formula, space group, method, avg. NN distance (Zr) [angstrom], avg. NN distance (Ti) [angstrom]
ZrTi5N, Cm, DFT-r2SCAN, 2.226, 2.084